zircon-type O4SiZr, H-La pair (H_i–La_Zr), charge -1, spin 1/2, about C1 symmetry, nucleus: La with 8 O at 2.31 to 2.57 Å, part of the defect, 3.74 Å from the atom with the most spin; HSE06 (remark: hardly checked against measurements for such a metal; this charge is never the stable one; the isotropic part lacks core polarization); isotropic part of the ¹³⁹La hyperfine tensor: -0.62 MHz; b(¹³⁹La) (A∥ = a_iso + 2b): 0.31 MHz
hexagonal GeO2, Y incorporated on the Ge sublattice (Y_Ge), charge +2, spin 3/2, about C1 symmetry, nucleus: Ge with 4 O at 1.74 to 1.79 Å, 1.79 Å from the atom with the most spin; DD-PBE0 on HSE06 geometries (remark: a lower, rearranged state exists; a state with opposed spins is lower; the ground state is unsure; the isotropic part lacks core polarization); isotropic ⁷³Ge hyperfine constant: 8.61 MHz; uniaxial part (A∥ − A_iso)/2 of the Ge-73 hyperfine tensor: 0.18 MHz
bare Rh(111), ordered monolayer of the phosphonic acid C2H7O3P (R-PO(OH)2 → RPO3H* + ½ H2, R = ethyl), 4.02 molecules per nm², 1 per cell; optB88-vdW on rev-vdW-DF2 geometries (remark: this kind of calculation missed its lab check; such changes were mostly too negative; noisy by about 0.05 eV); change in work function after coating (Δφ): -1.57 eV
bare Au(111) surface, ordered monolayer of the alcohol C8H18O (R-OH → RO* + ½ H2, R = octyl), coverage 3.92 molecules nm⁻², 2 per surface cell; BEEF-vdW on rev-vdW-DF2 geometries (remark: not checked against measurements; without the herringbone reconstruction); monolayer formation energy per molecule from the uncoated substrate and the vapor (negative values favorable): 0.78 eV; work function of the bare surface: 5.39 eV
3C-CSi in F-43m, No. 216, Sc incorporated on the Si sublattice (Sc_Si), ground-state structure at each charge state q; DD-r²SCAN (remark: not checked against measurements); relaxation volume at charge -1, Fermi level at the top of the valence band: 10.2 Å^3; ΔV_rel (q = -1, EF = EC): 10.5 Å^3; ∂E^f/∂ε_biax, (001) plane, tensile ε > 0, q = -1, EF = VBM: -201 meV/%; formation energy change per unit tensile strain under [110] uniaxial stress, q = -1, EF at the valence band maximum: -106 meV/%
amorphous InGaZnO_x (In/Ga/Zn molar ratio 2/3/1), O atom (neighbours Ga at 1.86 Å (which has 3 O), Ga at 1.90 Å (4 O), In at 2.48 Å (5 O); 3.23 Å from the defect) at an O vacancy holding one H (charge 0; as H on metal; the missing O was bonded to 1 In, 2 Ga and 1 Zn; nearest metals Ga at 1.9 Å, Zn at 2.1 Å, Ga at 2.5 Å, In at 2.7 Å and Ga at 3.3 Å); HSE06 on r²SCAN geometries (remark: a learned potential made the glass; it may ionize in a larger cell; this form is never the stable one in HSE06); site-projected s spin magnetisation (PAW sphere): 0.012 electrons; l = 1 projected spin population in the atom's PAW augmentation sphere: 0.064 electrons
monoclinic HfO2 in P21/c, In on Hf's site next to interstitial H, net spin 0 μB at charge 0 and 1 μB at charge -1; DD-r²SCAN (remark: one charge is never the lowest (negative U); the host also self-traps holes; such values missed their lab check); full width at half maximum of the emission band at 0 K for hole capture at charge -1: 0.55 eV
cubic O3Sc2 in Ia-3, No. 206, Ru interstitial (Ru_i); HSE06 (remark: a lower state may be missing; this method missed its lab check on levels); no-phonon line energy for hole trapping by the defect in charge state +1: 4.05 eV; E_rel (h⁺ capture at q = +1): 1.42 eV; mean energy of the phonons coupled to hole capture by a centre of charge +1: 66 meV; lower-bound Huang-Rhys factor for capture of a hole by the defect with charge +1: 21.6; classical hole capture barrier (q = +1): 1.22 eV; free-to-bound emission peak (radiative hole capture, initial q = +1): 2.63 eV
W in Pm-3n, Y migration by the vacancy mechanism, on W's site, paired with a vacancy of W; optB86b-vdW on r²SCAN geometries (remark: the same calculation in r2SCAN missed its lab check on differences between solutes); diffusion activation energy at the equilibrium vacancy concentration: 5.70 eV; activation energy for diffusion with a frozen-in vacancy concentration: 2.09 eV
diamond-cubic Ge in Fd-3m, No. 227, vacancy-Sb pair (Vac_Ge–Sb_Ge), at the measured lattice, charge -1, spin 1, about C3v symmetry, nucleus: Ge with 4 Ge at 2.45 to 2.48 Å, 4.26 Å from the atom with the most spin, mean of 6 alike; PBEsol on HSE06 geometries (remark: the ground state is unsure; probably depends on the cell's size); site spin magnetisation (Voronoi-cell integration): 0.031 electrons
boron-doped amorphous silica (4 B per 15 Si, Si30B8O72 supercell), reaction Si-O + HCl → Si-Cl + H-O of one molecule with one Si-O bond, in the reactant complex for cleavage of one typical Si–O bond (length 1.62 Å, Si–O–Si angle 151°, Si center bound to 4 O, departing O to 2 Si); r²SCAN+rVV10 (remark: the glass is a bond-switching model); internuclear distance r between the attacked silicon and the leaving oxygen: 1.62 Å; distance of the molecule's chlorine atom from the attacked silicon atom: 6.20 Å; distance of the transferred hydrogen atom from the molecule's chlorine atom: 1.29 Å; interatomic distance between the departing O and the migrating H: 6.88 Å
alpha-GaN, Li-Ge pair (Li_Ga–Ge_Ga), charge 0, spin 1/2, about Cs symmetry, nucleus: Ge with 4 N at 1.83 to 1.89 Å, part of the defect, 5.12 Å from the atom with the most spin; HSE06; nuclear quadrupole coupling constant CQ of ⁷³Ge: 22.0 MHz; asymmetry parameter of the electric-field-gradient (EFG) tensor: 0.19; site spin magnetisation (Voronoi-cell integration): 0.001 electrons
Ir(111): BH2OC(CF3)(CHC(CF3)(O))* -> BHOC(CF3)(CHC(CF3)(O))* + H*; RPBE//rev-vdW-DF2 (remark: not checked against measurements; a bond is so stretched that an adsorbate may be little more than its pieces; a lower, chelated state may have been missed); reaction energy for separately adsorbed reactants and products: -0.29 eV
Li-Sc co-doped h-BN-like ZnO (8.33% Li, 8.33% Sc of cation sites), constrained to be planar, no applied stress, one SQS realization with cell contents Zn40Li4Sc4O48; r²SCAN+rVV10 (remark: not checked against measurements); unit-cell parameter a: 3.423 Å; c lattice parameter: 4.444 Å
NiAl in Pm-3m, Re on Ni's site; optB86b-vdW on r²SCAN geometries (remark: not checked against measurements); Re impurity formation energy, referenced to bulk Re and bulk Ni: 1.42 eV
MoP in P-6m2, free-standing 0.65 nm thick (11-20) film, 4 atomic layers, with 5.6 N atoms/nm² adsorbed in an ordered layer on the top face, 300 K, current along [1-100]; PBEsol on rescaled r²SCAN geometries (remark: not checked against measurements; functionals differ widely on its moments); ballistic conductance per unit width for a Fermi level shift of -0.2 eV: 3.38 G₀/nm; ballistic conductance per unit width for a Fermi level shift of -0.1 eV: 3.58 G₀/nm; ballistic conductance per unit width for a Fermi level shift of +0.1 eV: 3.23 G₀/nm; ballistic conductance per unit width for a Fermi level shift of +0.2 eV: 3.89 G₀/nm
gaseous SiH(CH2CH3)2(N(CH3)2); ωB97X-D3(BJ); dipole moment: 0.77 D
hydrogen interstitial (H_i) in amorphous In-W oxide with In:W = 5:1; HISS (remark: a learned potential made the glass; not checked against measurements); SD over sites of E(OH beside 2 trapped e⁻) − E(hydride) at q = -1: 0.56 eV
2H-S2W in P63/mmc, No. 194, C incorporated on the S sublattice (C_S), total magnetization (μB): 1 for q = -1, 0 for q = -2; HSE06 (remark: an unsure charge correction; such values missed their lab check); relaxation energy in charge state -1, from the equilibrium geometry of charge state -2: 0.11 eV; Huang–Rhys S of the final charge state -1 after a vertical transition at the geometry of charge state -2: 5.3; ħΩ (charge -1, -1/-2 configuration coordinate): 21 meV; relaxation energy in charge state -2, from the equilibrium geometry of charge state -1: 0.13 eV; Huang–Rhys S of the final charge state -2 after a vertical transition at the geometry of charge state -1: 5.6; ħΩ (charge -2, -1/-2 configuration coordinate): 23 meV
amorphous InGaZnO_x (In/Ga/Zn molar ratio 3/2/1), metal with a share of the trapped electrons at an O vacancy holding one H (charge -1; with two electrons trapped on metals); HSE06 ΔSCF on r²SCAN geometries (remark: not checked against measurements; a learned potential made the glass; most sites may ionize in a larger cell; some sites include a lasting rearrangement of the glass; most sites are probably less stable than at charge +1); Ga 2p ΔBE spread (1σ over the 18 selected sites that are Ga): 0.32 eV; In 3d ΔBE spread (1σ over the 39 selected sites that are In): 0.32 eV
IrAl3 in P63/mmc, Na3As-type structure, in tension along [10-10], other stresses relaxed; r²SCAN; Ir-Al bond length (most elongated bond of this type) under a tensile strain of 12.5%: 3.409 Å; Ir-Al bond length (most elongated bond of this type) under a tensile strain of 13.1%: 3.457 Å; Ir-Al bond length (most elongated bond of this type) under a tensile strain of 13.4%: 3.538 Å; Ir-Al bond length (most elongated bond of this type) under a tensile strain of 13.8%: 3.574 Å; Ir-Al bond length (most elongated bond of this type) under a tensile strain of 15%: 3.736 Å
Hf0.5Zr0.5O2:Ba (Pca2₁, 6.25% cation-site substitution, 3.12% of O sites vacant for charge balance), (001) film, 0% biaxial strain, Hf15Zr15Ba2O62 SQS cell, single domain, axis 1 = long axis, axis 3 ∥ P (fluorite reference); r²SCAN+rVV10 (remark: not checked against measurements); effective d33 of a film clamped by its substrate, along the film normal: -4.80 pm/V
beta-N4Si3 in P63/m, No. 176, Se incorporated on the N sublattice (Se_N), charge -2, spin 1/2, on the N site with 3 Si at a mean 1.74 Å, about C1 symmetry, nucleus: Si with 3 N at 1.78 to 1.81 Å and 1 Se at 2.33 Å, with the most spin; DD-PBE0 on HSE06 geometries (remark: this charge is never the stable one; the isotropic part lacks core polarization); Fermi-contact hyperfine coupling a for silicon-29: -444 MHz; ²⁹Si anisotropic hyperfine parameter b (with A∥ = a + 2b): -33.8 MHz
amorphous In-Zn oxide (In:Zn = 5:1), Zn atom (bonded to 4 O; 2.80 Å from the defect) at interstitial H (charge +1; as a hydroxyl; nearest metals Zn at 2.4 Å, In at 2.6 Å, In at 2.7 Å, In at 2.8 Å and Zn at 2.8 Å); HSE06 on r²SCAN geometries (remark: such values missed their lab check; a learned potential made the glass); nuclear quadrupole coupling constant C_Q of ⁶⁷Zn: -22.5 MHz